At the detailed balance with unit sticking on RPBE//rev-vdW-DF2 level, AlH$_{2}$I adsorbed on the Al-terminated Ni$_{2}$Al$_{3}$(10-11) surface (remark: the same calculation in rev-vdW-DF2 missed its lab check on binding energies) shows a log₁₀ of the desorption rate coefficient in s⁻¹ at 200 °C of -3.0, a log₁₀ of the desorption rate coefficient in s⁻¹ at 300 °C of 0.4 and a log₁₀ of the desorption rate coefficient in s⁻¹ at 400 °C of 2.8. At the HSE06 hybrid DFT level, a Ti–Si defect pair (Ti$_{Hf}$–Si$_{Hf}$) in HfSiO$_{4}$ (hafnium(IV) silicate) (space group I4$_{1}$/amd, tetragonal) (charge +1, spin 1/2, about C1 symmetry, nucleus: O with 2 Si at 1.65 to 1.72 Å, 2.68 Å from the atom with the most spin) shows an isotropic part of the ¹⁷O hyperfine tensor of -6.26 MHz, an axial component of the ¹⁷O hyperfine tensor, (A∥ − A$_{iso}$)/2 of -7.52 MHz, a ¹⁷O C$_{Q}$ of -7.06 MHz, an asymmetry parameter of the electric-field-gradient (EFG) tensor of 0.42, an atomic spin population (Voronoi partitioning) of 0.040 electrons and a s-projected spin magnetization within the atom's PAW sphere of 0.001 electrons. According to HSE06 hybrid DFT, an O vacancy with added 2 H near the interface of SiO2 on the polar faces of GaN (2.5 Å into the amorphous SiO2 from interface 1, the Ga face, (0001), of GaN against SiO2) (remark: one site in one model; not checked against measurements) has an E$_{b}$ relative to 2 free H atoms (positive if bound), at fixed charge q = 0 of 5.05 eV and a binding energy of 2 H atoms with respect to free atoms, positive for bound, Fermi level at the GaN conduction-band edge of 5.05 eV. According to PBEsol ΔSCF on r2SCAN+rVV10 geometries, a C atom (in C5CrO5; bonded to O and Cr; C-O 1.15 Å, C-Cr 1.83 Å) of the adsorbed product of the step Cr(CO)6 → Cr(CO)5* + CO on hydroxylated α-cristobalite SiO$_{2}$(101) (single silanols, 4.9 OH/nm²) (adsorbed at an areal density of 0.61/nm²) (remark: not checked against measurements; the product may have lower forms; less sure, as electrons probably drifted into a level that the hole pulls down) has a ΔE$_{B}$(C 1s) referenced to gas-phase Cr(CO)$_{6}$ (C bonded to O and Cr) of -1.59 eV.